DFT results

O vacancy plus added NH near the interface between amorphous Al<sub>2</sub>O<sub>3</sub> and the amorphous InGaZnO<sub>4</sub> beneath it, 0.2 Å into the a-InGaZnO<sub>4</sub> from interface 1 by r2SCAN (remark: one site in one model; a metastable level in HSE06; the glass itself may hold the carrier; the passivant doesn't stay bonded at the defect; includes a wider rearrangement of the stack; an unsure charge correction; the same calculation in HSE06 missed its lab check) => E<sub>t</sub> − E<sub>v</sub> (+3/+2), a-InGaZnO<sub>4</sub> 1.07 eV
fluorite-type LuH<sub>2</sub>, at the r2SCAN equilibrium geometry by r²SCAN + Boltzmann transport with a constant relaxation time (remark: this method missed its lab check on Hall coefficients for a constant mean free path) => ordinary Hall effect (OHE) coefficient at 295 K (weak field, negative for electrons) 0.021 ×10⁻¹⁰ m³/C
4H-SiC, Sc atom occupying a C lattice site (ScC), 4H phase, off-center Sc_C(h) in the +1 charge state, akin to a vacancy-interstitial complex by r2SCAN => on-site force constant of Sc along the softest direction 20.9 eV/Å², intermediate principal on-site spring constant k<sub>mid</sub> of scandium 29.3 eV/Å², on-site force constant of Sc along the stiffest direction 33.1 eV/Å²
gaseous MoO(OMe), name: methoxooxomolybdenum by binary-encounter-Bethe (BEB) theory on Hartree-Fock orbitals with an ωB97M-V threshold (remark: not checked against measurements; Hartree-Fock's electronic state may differ from DFT's) => maximum total electron-impact ionization cross section 10.0 Å², E(σ<sub>max</sub>) for electron-impact ionization 84 eV
neutral Be atom interacting with a neutral Lu atom in vacuum, lowest state found, impact parameter b = 0, vs. E<sub>cm</sub> by scalar-relativistic ωB97M-V (remark: not checked against measurements) => turning-point distance for a collision energy of 1 eV 2.051 angstrom, turning-point distance for a collision energy of 3 eV 1.766 angstrom, turning-point distance for a collision energy of 10 eV 1.357 angstrom, turning-point distance for a collision energy of 30 eV 1.063 angstrom, turning-point distance for a collision energy of 100 eV 0.794 angstrom, turning-point distance for a collision energy of 300 eV 0.573 angstrom
clean Mo(110), surface Mo atom (bonded to 10 Mo, and to F of the adsorbate; level with the adsorbate-free surface's top heavy atom; one of 7 alike) beside reacted ClF3 (split into Cl (on Mo) and 3 × F (on Mo)), adsorption density 0.89 nm⁻² by r²SCAN+rVV10 (remark: other products may be lower) => minimum Mo–Mo bond length 2.56 angstrom, longest Mo–Mo bond 3.22 angstrom, length of the Mo-F bond to the adsorbed species 2.12 angstrom
gas-phase dissociative ionization e⁻ + Hdmae → CH2NMe2⁺ + CH2OH + 2 e⁻, parent molecule: 2-dimethylaminoethanol by r²SCAN-D4//ωB97X-D3(BJ) => thermochemical threshold at 0 K 8.69 eV
H-transfer step from adsorbed HCOOH to the Ir(211) surface, HCOOH* → COOH* + H* by RPBE//rev-vdW-DF2 (remark: not checked against measurements) => reaction energy with each species adsorbed separately -0.99 eV
Si(100)-2×1 surface saturated with H–Si–Si–NH<sub>2</sub> dimers, all oriented the same way within a row, C atom (in C9H24HfN3; bonded to 3 H and N; one of 3 alike) of the adsorbed product of the step N-H* + Hf(NEtMe)4 → N-Hf(NEtMe)3* + HNEtMe, adsorption density 0.85 nm⁻² by r²SCAN on r²SCAN+rVV10 geometries (remark: the product may have lower forms) => ground-state q<sub>Bader</sub>(C) 0.46 e, C Bader charge (core-hole state, incl. hole charge) -0.76 e, core-hole-induced increase in the adsorbate's Bader electron count (overestimates CT) 0.12, highest minus lowest initial-state C 1s core-level shift (CLS) among like atoms 0.27 eV
wurtzite AlN (space group P63mc), vacancy of N next to interstitial H, charge -1, spin 1/2, about C1 symmetry, nucleus: Al with 3 N at 1.90 to 1.92 Å, with the most spin by r²SCAN on HSE06 geometries => ²⁷Al nuclear quadrupole coupling constant (NQCC) -3.13 MHz, atomic spin population (Voronoi partitioning) 0.183 electrons
8-formula-unit SrTiO<sub>3</sub> perovskite supercell with 6 Ba substituted for Sr, single SQS, zero stress, space group Cm, pseudocubic a ≤ b ≤ c by r²SCAN+rVV10 (remark: not checked against measurements; the cell is polar, so this may be a frozen ferroelectric's response; omits the quantum motion that keeps real SrTiO3 non-polar; includes local shifts around the defects) => ionic dipole moment per unit volume from formal charges 21.1 μC/cm²
Al<sub>4</sub>Ca (space group I4/mmm), random vacancies on the Ca sublattice, c = 6.0/100 per lattice site, or 30% relative to Ca sites only by r²SCAN on PBEsol geometries (remark: a cell changed shape, which a film might not allow) => Fermi-level DOS per atom 0.25 states/(eV atom)
substitutional F at the O site in low-density amorphous InGaZnO<sub>4</sub> (ρ = 4.75 g/cm³), on O site, pre-defect bond distances to Ga/In/In = 1.82/2.06/2.11 Å, E<sub>C</sub> − E<sub>F</sub> = 0, w.r.t. ½F<sub>2</sub> and ½O<sub>2</sub> by DD-PBE0 (remark: a learned potential made the glass; not checked against measurements; one site in one model) => formation energy at charge +1 0.03 eV
gaseous Ag(MeCp), name: (methylcyclopentadienyl)silver by ωB97X-D3(BJ) => Hirshfeld atomic charge of Ag 0.37 e, total Hirshfeld charge of the CH₃C₅H₄ fragment -0.37 e
a-Al<sub>2</sub>O<sub>3</sub> (7.2 OH/nm²), inhibitor layer of pinacolborane (bound by HBpin + H* → BC6H12O2* + H2), surface cell area 1.11 nm² by r²SCAN+rVV10 (remark: this method missed its lab check on layers' densities and losses; one patch of a glass that a learned potential made; the slab has a lower form) => reaction energy per added molecule from 0 to 0.9 per nm² -1.74 eV, reaction energy per added molecule from 0.9 to 1.8 per nm² -1.78 eV, reaction energy per added molecule from 1.8 to 2.7 per nm² -1.53 eV, reaction energy per added molecule from 2.7 to 3.6 per nm² -0.74 eV
the reaction Al(CH3CH(CH2)CH3)(Cp)* → Al(Cp)* + CH3CH(CH2)CH3* on Al/Rh-terminated RhAl(110) by harmonic transition-state theory on RPBE//rev-vdW-DF2 => log10(k<sub>f</sub>/s⁻¹) at 200 °C 5.0, log10(k<sub>f</sub>/s⁻¹) at 300 °C 6.6, log10(k<sub>f</sub>/s⁻¹) at 400 °C 7.7, log10 of the reverse rate coefficient in s⁻¹ per surface site at 300 °C, for unit coverages of the reacting species 2.2
amorphous Si3N4 with 4.3 NH2 and 4.3 NH per nm², reaction C2F3O2* + H2O → CF3COOH + OH* at a full inhibitor layer of CF3COOH (bound by CF3COOH + NH2* → C2O2F3* + NH3; 3.4 per nm²), 1.16 nm² cell, gas at 10 Pa by transition-state theory on HSE06-D3(BJ)//r²SCAN+rVV10 (remark: r2SCAN+rVV10 missed its lab check on layers' densities and losses; its edge-sharing tetrahedra may be unusually reactive; one patch of a glass that a learned potential made; the slab has a lower form) => activation energy from the local Arrhenius slope for gaseous product desorption at 250 °C 0.65 eV, log10 of the desorption rate constant of the gaseous product in s⁻¹ at 250 °C 10.6
bare RuAl(110), N atom (bonded to 2 C and Ta, and to Ru of the surface; one of 2 alike) of intact adsorbed Ta(NMe2)5, coverage 1.00 per nm² by r²SCAN ΔSCF on r²SCAN+rVV10 geometries (remark: not checked against measurements; at best metastable, as a reacted form is lower) => core-level N 1s binding-energy shift (relative to N bonded to 2 C and Ta in gaseous Ta(NMe2)5, 1.44, 1.45 and 2.03 Å from its heavy neighbours, after adding the adsorbate-free surface's work function) 0.51 eV, initial-state part of the N 1s shift (relative to N bonded to 2 C and Ta in gaseous Ta(NMe2)5, 1.44, 1.45 and 2.03 Å from its heavy neighbours, after adding the adsorbate-free surface's work function) 2.64 eV, final-state (screening) part of the N 1s shift (relative to N bonded to 2 C and Ta in gaseous Ta(NMe2)5, 1.44, 1.45 and 2.03 Å from its heavy neighbours, after adding the adsorbate-free surface's work function) -2.13 eV
monoclinic HfO<sub>2</sub>, Au at an interstitial site (Au<sub>i</sub>), charge +2, spin 1/2, about Ci symmetry, nucleus: O with 1 Au at 2.09 Å and 3 Hf at 2.13 to 2.26 Å, 2.09 Å from the atom with the most spin, mean of 2 alike by HSE06 (remark: this charge is never the stable one) => ¹⁷O isotropic hyperfine coupling constant -38.4 MHz, ¹⁷O axial hyperfine parameter b with A∥ = a + 2b -24.1 MHz, ¹⁷O quadrupole coupling constant -5.35 MHz, electric field gradient asymmetry parameter 0.36, atomic spin population (Voronoi partitioning) 0.137 electrons, s-projected spin magnetization within the atom's PAW sphere 0.005 electrons
(In, Ta) co-doped anatase TiO<sub>2</sub> (2 In_Ti + 2 Ta_Ti in 8 f.u.), lowest in energy of the arrangements tried, relaxed to σ<sub>ij</sub> = 0, P-1 space group, ideal anatase frame with a ≤ b, one domain, fixed-strain response at 0 K by r²SCAN+rVV10 with PBEsol's Born charges and ε∞ (remark: this method missed its lab check) => mean zero-frequency dielectric permittivity ε(0) 33.7, static dielectric constant along a 37.6, b-axis static dielectric constant 45.6, static dielectric tensor component ε<sub>cc</sub> 17.8
Cl_O in amorphous In-Ga-Zn-O (In:Ga:Zn = 5:1:6), O site initially coordinated by four Zn (1.91, 1.93, 1.94, 1.98 Å), Fermi level at the CBM, chemical potentials from ½Cl<sub>2</sub> and ½O<sub>2</sub> by DD-PBE0 (remark: a learned potential made the glass; not checked against measurements; one site in one model) => formation energy at charge +1 2.10 eV, formation energy at charge -1 2.59 eV
1L-MoS<sub>2</sub> after S → F exchange of 5.7 S per nm², 1.40 nm² supercell by r²SCAN+rVV10 (remark: a rebuilt layer, which a real surface needn't reach) => Q<sub>Bader</sub> (mean, before modification) of surface Mo that ends up bonded to 1 added F 1.33 e, final-state mean Bader charge of surface molybdenum bonded to 1 added F 1.38 e, average initial length of the Mo–S back bonds left unbroken by the modification, for surface Mo atoms that bond to 1 added F 2.403 angstrom, mean interatomic distance along intact Mo–S back bonds in the modified surface, for surface Mo binding 1 added F 2.411 angstrom
the aqueous half-reaction [Cu(C2H4NO2)2(H2O)] + e⁻ ⇌ [Cu(C2H4NO2)2]⁻ + H2O, ligand, in any protonation state: glycinate by ωB97M-V/SMD//B3LYP-D4 with 12 explicit outer waters (remark: the method's mean absolute error on like measurements is 0.19 V) => standard electrode potential vs SHE -0.23 V
clean Pt(111), one impact of a neutral 4 eV Xe atom, 45° off-normal incidence, aimed along a line 1.59 Å from one top-layer Pt atom and 1.69 Å from another, substrate temperature 0 K, at the instant of maximum force on the projectile by PBEsol on r²SCAN geometries (remark: not checked against measurements; one trajectory, not a mean) => E<sub>pot</sub> − E<sub>pot</sub>(slab at rest, projectile at ∞) 1.07 eV
gas-phase DEA reaction GeHF<sub>3</sub> + e⁻ → GeHF<sub>2</sub> + F⁻ by r²SCAN-D4//ωB97X-D3(BJ) (remark: not checked against measurements) => thermochemical threshold at 0 K 2.08 eV
gaseous Mn(CO)3, name: tricarbonylmanganese by PBE0-D3(BJ)//ωB97X-D3(BJ) => adiabatic ionization potential 6.68 eV
α-quartz SiO<sub>2</sub> (space group P3<sub>2</sub>21), B–N defect pair (BSi–NO), charge -1, spin 1/2, about C1 symmetry, nucleus: Si with 4 O at 1.58 to 1.63 Å, 3.71 Å from the atom with the most spin by HSE06 => atomic spin population (Voronoi partitioning) 0.002 electrons, p-projected spin magnetization within the atom's PAW sphere 0.001 electrons, d-orbital spin population in the atom's PAW sphere 0.001 electrons
amorphous In-Ga-Zn oxide (In:Ga:Zn = 2:1:2), In atom (bonded to 5 O; 3.39 Å from the defect) at an O vacancy (charge +2; the missing O was bonded to 2 In, 1 Ga and 1 Zn; nearest metals Ga at 2.1 Å, Zn at 2.4 Å, In at 2.4 Å, In at 2.6 Å and Ga at 3.2 Å) by r2SCAN (remark: not checked against measurements; a learned potential made the glass; without the cell's charged background, about 0.2 eV higher per unit of positive charge; with the core hole its sign may differ) => In 1s binding energy shift in the initial-state approximation, relative to the In mean in the pristine film -0.12 eV, initial-state ΔBE(In 1s) vs. the same atom without the defect 0.02 eV
gaseous AlMeBr, name: bromo(methyl)aluminium by PBE0-D3(BJ)//ωB97X-D3(BJ) => adiabatic ionization potential 6.92 eV
gaseous AlMe2F, name: fluorodimethylaluminium by PBE0-D3(BJ)//ωB97X-D3(BJ) (remark: not checked against measurements; the ion is at best metastable) => adiabatic EA 0.17 eV, anion VDE 0.96 eV
gas-phase reaction CH2CHC(O)CHCHCCH → CH2CHCO + CHCHCCH by a collision-limit estimate on PBE0-D3(BJ) with Lindemann falloff (remark: not checked against measurements) => upper-limit log10 k (k in s⁻¹) at 300 °C with 100 Pa of N<sub>2</sub> as bath gas -14.9
the reaction CH3CH* → CH2CH* + H* on Mo/Si-terminated tetragonal MoSi2(110) by harmonic transition-state theory on optB88-vdW//rev-vdW-DF2 (remark: the same calculation in rev-vdW-DF2 missed its lab check on barriers) => log10(k<sub>f</sub>/s⁻¹) at 200 °C 6.9, log10(k<sub>f</sub>/s⁻¹) at 300 °C 7.9, log10(k<sub>f</sub>/s⁻¹) at 400 °C 8.6, log10 of the reverse rate coefficient in s⁻¹ per surface site at 300 °C, for unit coverages of the reacting species 8.2